First-principles data

[RPBE on rescaled rev-vdW-DF2 geometries] a layer of atomic O on the Mo/Si-terminated tetragonal MoSi2(110) surface, 5.6 O atoms/nm² (remark: the same calculation in rev-vdW-DF2 missed its lab check on pure metals): ⟨E_ads⟩ per O, reference H2O(g) − H2(g), negative if exothermic = -0.52 eV